Simulation summary

With DFT (PBE), we obtain for TiWN₂ (R3̄m) (under an applied pressure of 1.5 GPa) a lattice constant a of 3.002 Å, a lattice constant c of 15.14 Å, a density of 10.96 g/cm³, a mean distance to the nearest neighbour of 2.127 Å, a shortest distance from Ti to its first shell of neighbours of 2.111 Å and a longest distance from Ti to its first shell of neighbours of 2.111 Å.
With r2SCAN meta-GGA, we obtain for TiRu₃Al₆ (Amm2) (under an applied pressure of 20 GPa) a lattice constant a of 4.228 Å, a lattice constant b of 4.226 Å, a lattice constant c of 14.32 Å, a density of 6.656 g/cm³, a mean distance to the nearest neighbour of 2.499 Å and a shortest distance from Al to its first shell of neighbours of 2.451 Å.
With DFT (PBE), we obtain for a sheet of Zr2S2SeTe a lattice constant a of 3.773 Å, a lattice constant b of 6.545 Å, a mean distance to the nearest neighbour of 2.642 Å and a height between the outermost atoms of 3.294 Å.
Calculations on TiTa₄VC₄ (C2/m) ((001) biaxial strain, ε = +2%) with DFT (PBEsol) yield a lattice constant a of 14.88 Å, a lattice constant b of 3.145 Å, a lattice constant c of 5.286 Å, a density of 11.79 g/cm³, a mean distance to the nearest neighbour of 2.144 Å and a shortest distance from Ti to its first shell of neighbours of 2.169 Å.
Calculations on SrMn₂ZrO₆ (P4/mmm) (under an applied pressure of 12 GPa) with DFT (PBEsol) yield a lattice constant a of 3.655 Å, a lattice constant c of 7.379 Å, a density of 6.480 g/cm³, a mean distance to the nearest neighbour of 1.974 Å and a mean distance from the Mn site to its 6 nearest neighbours of 1.845 Å.
With DFT (PBE), we obtain for ordered W₀.₅Mo₀.₅N (Pmm2) (uniaxially strained by -0.5% along [001]) a lattice constant a of 2.874 Å, a lattice constant b of 2.885 Å, a lattice constant c of 4.955 Å, a density of 12.44 g/cm³, a mean distance to the nearest neighbour of 2.178 Å and a shortest distance from W to its first shell of neighbours of 2.159 Å.
With DFT (PBE), we obtain for Tb₄FeGa₆Ge₆ (Im3̄m) a lattice constant a of 8.630 Å.
With rev-vdW-DF2, we obtain for PdReSe₄ (P3m1) (under an applied pressure of 0.5 GPa) a lattice constant a of 3.579 Å, a lattice constant c of 11.27 Å, a density of 8.087 g/cm³, a mean distance to the nearest neighbour of 2.525 Å and a mean distance from the Pd site to its 6 nearest neighbours of 2.500 Å.
Calculations on Rb5Ag3 (P3m1) with DFT (PBE) yield a lattice constant a of 4.868 Å, a lattice constant c of 23.11 Å, a density of 2.629 g/cm³ and a mean distance to the nearest neighbour of 3.527 Å.
Calculations on InGaCuO₄ (R3m) (uniaxially strained by +0.75% along [112̄0]) with DFT (PBE) yield a lattice constant a of 3.424 Å, a lattice constant c of 24.85 Å, a density of 6.127 g/cm³, a mean distance to the nearest neighbour of 1.996 Å, a shortest distance from Cu to its first shell of neighbours of 1.989 Å and a longest distance from Cu to its first shell of neighbours of 2.158 Å.
Calculations on Sn3N4 (I-43d) with DFT (PBEsol) yield a lattice constant a of 7.425 Å, a density of 6.688 g/cm³ and a mean distance to the nearest neighbour of 2.059 Å. As measured, Sn3N4 (γ, spinel, Fd-3m) has a density of 7.42 g/cm³.
With DFT (PBE), we obtain for rock-salt InAs (Fm3̄m) a lattice constant a of 5.751 Å, a density of 6.626 g/cm³ and a mean distance to the nearest neighbour of 2.875 Å. Measurements on InAs (cubic, F-43m) find a density of 5.67 g/cm³ (298 K).
Calculations on PbFeNb₂O₇ (Cmc2₁) with PBE+U yield a lattice constant a of 3.976 Å, a lattice constant b of 27.57 Å and a lattice constant c of 6.032 Å.
With DFT (PBE), we obtain for Ta₃VS₁₀ (Pmm2) (under an applied pressure of 4 GPa) a lattice constant a of 4.558 Å, a lattice constant b of 8.683 Å, a lattice constant c of 7.477 Å, a density of 5.130 g/cm³, a mean distance to the nearest neighbour of 2.295 Å and a shortest distance from Ta to its first shell of neighbours of 2.247 Å.
Calculations on Y₃Sc₂InN₆ (Cm) with DFT (PBEsol) yield a lattice constant a of 17.13 Å, a lattice constant b of 3.333 Å, a lattice constant c of 5.782 Å, a density of 5.917 g/cm³, a mean distance to the nearest neighbour of 2.301 Å and a β of the conventional cell of 109.2 °.
With DFT (PBE), we obtain for CoPd (P3m1) (-1.2% uniaxial strain along [0001]) a lattice constant a of 2.700 Å, a lattice constant c of 12.65 Å, a density of 10.31 g/cm³, a mean distance to the nearest neighbour of 2.545 Å, a shortest distance from Co to its first shell of neighbours of 2.415 Å and a longest distance from Co to its first shell of neighbours of 2.700 Å.